Be2C3 [No. 58], +3.6% strain along the [010] axis, no transverse cell relaxation; AK13; mean clamped-ion dielectric constant 6.692; n_∞ (orientational average) 2.587
Nb2WC2 [No. 160]; r2SCAN meta-GGA; c-axis resistivity–mean free path product 7.159 10⁻¹⁶ Ω m²
perovskite Ti3AlC, (001) plane strained biaxially by +1.2%; r2SCAN meta-GGA; DOS within ~0.2 eV of E_F 0.592 states/eV per atom; strain-induced change in total energy 4.853 meV atom⁻¹; mean biaxial stress (tension positive) 4.296 GPa
Fr4CuBr3 [Cmmm]; DFT (PBEsol); conduction-band effective mass 0.52 m_0
ZrWMo2Si8 [P4/mmm]; HISS; DOS within ~0.4 eV of E_F 0.145 states/eV per atom
AgPt2Ga [No. 139]; DFT (PBEsol); ρλ perpendicular to the c-axis 13.24 10⁻¹⁶ Ω m²; c-axis resistivity–mean free path product 7.919 10⁻¹⁶ Ω m²
CdS [R3m], +2.25% biaxial strain in the (0001) plane, other dimensions held; DFT (PBEsol); lowest zone-center optical phonon frequency (negative if imaginary) 31.57 1/cm
Cu2CdSnSeTe3 [Cm]; DFT (PBEsol); volume 28.0 Å³/atom